{"compound": "ScAg4", "space_group": "I4/m", "method": "r2SCAN", "shear modulus [GPa]": 39, "E-modulus [GPa]": 105}
{"compound": "LiGdZn₂Ge₂", "space_group": "P6₃/mmc, no. 194", "method": "r2SCAN", "shear modulus [GPa]": 46, "E-modulus [GPa]": 114}
{"compound": "NbW", "space_group": "Cmmm, no. 65", "method": "r2SCAN", "shear modulus [GPa]": 77, "E-modulus [GPa]": 208}
{"compound": "Ta₃W₂Os", "space_group": "Cmmm, no. 65", "method": "r2SCAN", "shear modulus [GPa]": 121, "E-modulus [GPa]": 317}
{"compound": "SrMg₃Ga", "space_group": "P2₁/m, no. 11", "method": "r2SCAN", "shear modulus [GPa]": 24, "E-modulus [GPa]": 58}
{"compound": "TaFe₂B₂", "space_group": "Pmc2₁, no. 26", "method": "r2SCAN", "shear modulus [GPa]": 164, "E-modulus [GPa]": 403}
{"compound": "Sr₂LaN₂", "space_group": "R3̄m, no. 166", "method": "r²SCAN+rVV10", "shear modulus [GPa]": 14, "E-modulus [GPa]": 38}
{"compound": "Ti₂ZnC", "space_group": "P6₃/mmc, no. 194", "method": "r2SCAN", "shear modulus [GPa]": 77, "E-modulus [GPa]": 194}
{"compound": "LiMgIrAl", "space_group": "F4̄3m, no. 216", "method": "r2SCAN", "shear modulus [GPa]": 56, "E-modulus [GPa]": 145}
{"compound": "thallous pyrophosphate", "space_group": "P3̄m1, no. 164", "method": "r2SCAN", "shear modulus [GPa]": 14, "E-modulus [GPa]": 38}
{"compound": "CaRh₂Si₂", "space_group": "I4/mmm, no. 139", "method": "r2SCAN", "shear modulus [GPa]": 84, "E-modulus [GPa]": 207}
{"compound": "Ho₆Pd₂In", "space_group": "Immm, no. 71", "method": "r2SCAN", "shear modulus [GPa]": 28, "E-modulus [GPa]": 73}
{"compound": "2H-copper(I) aluminate", "space_group": "P6₃/mmc, no. 194", "method": "PBEsol", "shear modulus [GPa]": 83, "E-modulus [GPa]": 217}
{"compound": "Y2HfCu4Ge4", "space_group": "Immm", "method": "r2SCAN", "shear modulus [GPa]": 76, "E-modulus [GPa]": 189}
{"compound": "Co2B", "space_group": "I4/mcm", "method": "r2SCAN", "shear modulus [GPa]": 134, "E-modulus [GPa]": 346}
{"compound": "PuIn4", "space_group": "Imma", "method": "r2SCAN", "shear modulus [GPa]": 22, "E-modulus [GPa]": 59}
{"compound": "SrAl₂Si₂", "space_group": "P3̄m1, no. 164", "method": "r2SCAN", "shear modulus [GPa]": 44, "E-modulus [GPa]": 107}
{"compound": "Hg₄Te₂SeS", "space_group": "I4̄, no. 82", "method": "r²SCAN+rVV10", "shear modulus [GPa]": 13, "E-modulus [GPa]": 36}
{"compound": "Mn₃Ga₂O₈", "space_group": "C2/m, no. 12", "method": "r²SCAN+U", "shear modulus [GPa]": 65, "E-modulus [GPa]": 165}
{"compound": "Ca₁₆SnV₁₅O₄₈", "space_group": "P1̄, no. 2", "method": "r²SCAN+U", "shear modulus [GPa]": 93, "E-modulus [GPa]": 238}
{"compound": "Hf₄ZnGa₁₀Al", "space_group": "P4mm, no. 99", "method": "r²SCAN+rVV10", "shear modulus [GPa]": 79, "E-modulus [GPa]": 193}
{"compound": "PrAg₃Te₃", "space_group": "R3̄, no. 148", "method": "r2SCAN", "shear modulus [GPa]": 13, "E-modulus [GPa]": 35}
{"compound": "Sc₇Au₂Te₂", "space_group": "Imm2, no. 44", "method": "r²SCAN+rVV10", "shear modulus [GPa]": 41, "E-modulus [GPa]": 105}
{"compound": "Sm2Ti2O7", "space_group": "Fd-3m", "method": "r2SCAN", "shear modulus [GPa]": 107, "E-modulus [GPa]": 274}
{"compound": "Li3Cr3TiO8", "space_group": "R-3m", "method": "r²SCAN+U", "shear modulus [GPa]": 71, "E-modulus [GPa]": 177}
{"compound": "CuNbO₃F", "space_group": "P1̄, no. 2", "method": "r²SCAN+U", "shear modulus [GPa]": 51, "E-modulus [GPa]": 131}
{"compound": "Cr₃MnAl₂", "space_group": "P4mm, no. 99", "system": "spin polarization neglected", "method": "r2SCAN", "shear modulus [GPa]": 130, "E-modulus [GPa]": 322}
{"compound": "DyTaC₂", "space_group": "R3̄m, no. 166", "method": "r2SCAN", "shear modulus [GPa]": 167, "E-modulus [GPa]": 401}
{"compound": "RbAuSn3", "space_group": "I4mm", "method": "r2SCAN", "shear modulus [GPa]": 18, "E-modulus [GPa]": 48}
{"compound": "Ca3YNi8", "space_group": "R3m", "method": "LDA", "shear modulus [GPa]": 48, "E-modulus [GPa]": 128}
{"compound": "Na₃AuO", "space_group": "Pm3̄m, no. 221", "method": "r2SCAN", "shear modulus [GPa]": 23, "E-modulus [GPa]": 58}
{"compound": "Sm₆NpO₁₂", "space_group": "R3̄, no. 148", "method": "r2SCAN", "shear modulus [GPa]": 61, "E-modulus [GPa]": 160}